Calculated properties

Rh(MeCp) adsorbed on Rh(211) precovered with 5.6 O per nm², slab area 1.07 × 10⁻¹⁴ cm² per cell
functional: optB88-vdW//rev-vdW-DF2
remark: the same calculation in rev-vdW-DF2 missed its lab check on clean surfaces; the search may have missed a lower arrangement of the layer
formation energy referenced to solid Rh and gas-phase CH₄ and H₂: 4.70 eV

Si(111)-(2×2) with adatoms and rest atoms, originally bare, with an adsorbed HCl density of 0.7 nm⁻², periodic surface cell, 1.53 nm² in area
functional: r²SCAN+rVV10
remark: a rebuilt layer, which a real surface needn't reach
mean QTAIM (Bader) atomic charge of added H bonded to 1 Si: -0.66 e
average H–Si bond length of added H bonded to 1 Si: 1.494 Å

NiSi₂ in Fm3̄m, point defect Auᵢ
functional: RPBE on r²SCAN geometries
remark: not checked against measurements; it pushes an atom of Si off its site
E_sol(Au) vs. bulk Au: 3.14 eV

θ-Al₂O₃, Hf(Al)–N(O), charge -1, spin 1/2, on the Al site with 6 O at a mean 1.93 Å and the O site with 4 Al at a mean 1.93 Å, about Cs symmetry, nucleus: N with 3 Al at 1.80 to 1.95 Å and 1 Hf at 2.02 Å, part of the defect, 2.02 Å from the atom with the most spin
functional: PBEsol on HSE06 geometries
¹⁴N isotropic hyperfine coupling constant: 1.89 MHz
nitrogen-14 anisotropic hyperfine parameter (A∥ − a)/2: 0.25 MHz
¹⁴N quadrupole coupling constant e²qQ/h: -1.39 MHz
local spin population from Voronoi analysis: 0.001 electrons

β-Si₃N₄ (0001) surface holding 6.0 F atoms and 6.0 NH species per nm², surface Si atom (bonded to F and 2 N, and to O of the adsorbate; 1.1 Å below the adsorbate-free surface's top heavy atom) beside adsorbed atomic O, adsorbed at an areal density of 0.67/nm²
functional: HSE06 ΔSCF on r²SCAN+rVV10 geometries
remark: its lab check passed, but had no case like this; a bond of the surface opens
binding energy Eb of the silicon 2p3/2 level with respect to the vacuum level of the surface without adsorbates (calibrated to one measured line): 107.80 eV
binding energy offset of the silicon 2p3/2 photoemission peak from the substrate's own peak: 0.94 eV

single Si vacancy in the near-interface region of Si₂N₂O on (001)-oriented Si, depth 5.0 Å in Si (interface 2), site coordinated by 4 Si
functional: HISS
remark: one site in one model; a nearby site is lower; a lower state of another sort isn't counted; the same calculation in HSE06 missed its lab check
Fermi energy relative to the Si VBM at which charge states 0 and -1 are equally stable: 1.13 eV

Al₂AsSb in P4̄m2, point defect Cᵢ, chemically ordered alloy
functional: r²SCAN+rVV10 with HSE06 band edges
remark: a lower state may be missing; spin-orbit coupling matters here, and is left out
(+/0) charge transition level above the VBM: 0.27 eV
(+/0) charge transition level below the CBM: 1.06 eV
(0/−) charge transition level above the VBM: 0.99 eV
(0/−) charge transition level below the CBM: 0.34 eV

thermal ALD of Ti5Si3 on Si/Ti-terminated Ti5Si3(0001) from Ti(C6H6)2, then SiH3Cl, doses: 10 Pa for 2 s then 100 Pa for 10 s, with 5 s purges
functional: a mean-field microkinetic model on optB88-vdW//rev-vdW-DF2 (worse than guessing on published processes)
remark: this model missed its lab check; growth from the precursor alone may be false; the model has no sink for the precursor's carbon, so any that stays limits growth; no growth of Ti5Si3, with solid SiC favoured; that may be false, as this functional puts deposition too far uphill
net growth per cycle (GPC) of Si at 300 °C: 0.00 atoms/nm²
net growth per cycle (GPC) of Ti at 300 °C: 0.00 atoms/nm²
net growth per cycle (GPC) of Si at 400 °C: 0.00 atoms/nm²
net growth per cycle (GPC) of Ti at 400 °C: 0.00 atoms/nm²